{"formula": "In4GaAl3P8", "sg": "Pm", "case": "Zn substituting for Al (site 3 of 3), 1 in 6", "xc": "HSE06", "calculated largest gap near E_F [eV]": 1.922, "calculated gap between the highest occupied and lowest unoccupied levels [eV]": 0.000}
{"formula": "InGaBAs3", "sg": "Imm2", "case": "P substituting for As (next to 2 B), 1 in 15", "xc": "HSE06", "calculated largest gap near E_F [eV]": 0.791, "calculated gap between the highest occupied and lowest unoccupied levels [eV]": 0.791}
{"formula": "GeSi2", "sg": "P-4m2", "case": "neutral germanium on the silicon site (GeSi) (site 4 of 5), 48 atoms/cell", "xc": "LDA", "calculated largest gap near E_F [eV]": 0.347, "calculated gap between the highest occupied and lowest unoccupied levels [eV]": 0.347}
{"formula": "ordered Sc0.25In0.25Ga0.5N", "sg": "C2/m", "case": "neutral nitrogen monovacancy (VN) (next to 3 Ga, 1 In and 2 Sc), 32 atoms/cell", "xc": "HSE06", "calculated largest gap near E_F [eV]": 1.551, "calculated gap between the highest occupied and lowest unoccupied levels [eV]": 0.000}